{"formula": "(101) face of alpha-cristobalite SiO₂ carrying 4.9 hydroxyls per square nanometre as single silanols", "case": "Sb atom (in ClHOSb; bonded to O and Cl, and to O of the surface) of the adsorbed product of the step O-SbCl2* + H2O → O-SbCl(OH)* + HCl (earlier: SbCl3 binds at O-H and loses Cl as HCl), surface coverage 0.61 nm⁻²", "xc": "r2SCAN+rVV10", "remark": "the product may have lower forms", "antimony–oxygen bond length [Å]": 1.97, "antimony–chlorine bond length [Å]": 2.35, "interatomic distance of the Sb-O bond (adsorbate to substrate) [Å]": 1.94, "height h above the top non-H atom of the adsorbate-free slab [Å]": 1.4}